Q: What does PBEsol (partly with r2SCAN force constants) + T-matrix and Boltzmann transport give for Te on C's site in 4H-SiC (P63mc) (4H polytype, quasi-cubic (k) C site, neutral, 1e20 defects/cm³, 300 K, relaxation-time approximation) (remark: the same calculation in r2SCAN missed its lab check; from a small supercell, whose images affect the defect strongly)?
A: The phonon frequency (below which 50% of the heat is carried) is 4.3 THz and the phonon mean free path (below which 50% of the heat is carried) is 210 nm.